| Compound | Space group | Functional | Result |
|---|---|---|---|
| Y5BiSe5 | C2/m | r²SCAN+rVV10 | interband ε2 (3 eV) 4.1; interband ε2 (5 eV) 7.2 |
| ZnPd3 | P63/mmc, #194 | r2SCAN | interband ε2 (0.5 eV) 57; interband ε2 (0.75 eV) 46; interband ε2 (1 eV) 38; interband ε2 (1.25 eV) 30; interband ε2 (1.5 eV) 23; interband ε2 (2 eV) 17 |
| La2PdGa7 | P4mm | r2SCAN | interband ε2 (3 eV) 17; interband ε2 (5 eV) 7.6 |
| Pd3Al7 | Im-3m | r2SCAN | interband ε2 (3 eV) 20; interband ε2 (5 eV) 5.6 |